Computed values

We ran r²SCAN+rVV10 on the reaction GeH3Cl(g) → GeH3* + Cl* (dissociative adsorption) at two bonded surface atoms (bare Ge and bare Ge) on H/Ge(110) surface, H-covered everywhere but the reaction site (periodic surface cell, 1.36 nm²) and found that its difference in zero-point energy between the transition state and the adsorbed state is -0.02 eV, its zero-point vibrational energy (ZPVE) correction to the TS energy, relative to the separated reactants is 0.01 eV, its ZPE contribution to the adsorption energy of the precursor state before reaction is 0.02 eV and its ZPE(product) − ZPE(separated reactants) is 0.02 eV.
We ran r²SCAN+rVV10 on the reaction O-Mn(EtCp)* + H2O → O-Mn(OH)* + EtCpH (co-reactant's ligand exchange; following O-H* + Mn(EtCp)2 → O-Mn(EtCp)* + EtCpH; the grafted Mn is bonded to one O and one OH of the surface) on SiO₂(101) surface (α-cristobalite) bearing 4.9 OH/nm² as single silanols (periodic surface cell, 1.63 nm²) and found that its difference in zero-point energy between the transition state and the adsorbed state is -0.12 eV, its zero-point vibrational energy (ZPVE) correction to the TS energy, relative to the separated reactants is -0.03 eV, its ZPE contribution to the adsorption energy of the precursor state before reaction is 0.09 eV and its difference in zero-point energy between the separated products and the separated reactants (products minus reactants) is 0.07 eV.